{"compound": "free-standing slab model of the (110) surface of polar orthorhombic Pmn2_1 HfO2 containing 5 cation layers", "system": "indexed with a = 3.4 Å, b = 5.1 Å, c = 3.8 Å, no adsorbates", "method": "r2SCAN+rVV10", "remark": "not checked against measurements", "surface stress along the cell's 7.23 Å edge (positive if tensile) [N/m]": 5.13, "surface stress perpendicular to the cell's 7.23 Å edge (positive if tensile) [N/m]": 4.41, "magnitude of the shear surface stress along the cell's 7.23 Å edge [N/m]": 0.69}